With revTPSS, we obtain for HfZrO4 [Pc] (remark: doubtful: it includes the strain energy of another functional's geometry) a ΔH<sub>mix</sub> relative to HfO<sub>2</sub> (Pca21) and ZrO<sub>2</sub> (Pca21) of 0.447 meV per atom.
Calculations on germanium substituting for phosphorus (site 2 of 4) in B<sub>2</sub>Al<sub>3</sub>P<sub>4</sub>As [R3m, No. 160] (sublattice concentration 1/16) with r²SCAN+D3(BJ) (remark: doubtful: the moment doesn't fit the electron count, so bands are partly filled on this k-mesh) yield a total spin moment per cell of 0.517 μ_B and a largest local spin magnetic moment μ<sub>spin</sub> of 0.030 μ_B.
With DFT (PBEsol), we obtain for alpha-Ga<sub>2</sub>O<sub>3</sub>(0001) (11.2 Å thick) an ionization energy of 6.89 eV.
Calculations on Lu<sub>3</sub>YO<sub>3</sub>S<sub>3</sub> [Pm, No. 6] with RPBE (remark: doubtful: it includes the strain energy of another functional's geometry) yield a ΔH<sub>mix</sub> relative to Y<sub>4</sub>O<sub>3</sub>S<sub>3</sub> (Pm) and Lu<sub>4</sub>O<sub>3</sub>S<sub>3</sub> (Pm) of -3.203 meV per atom.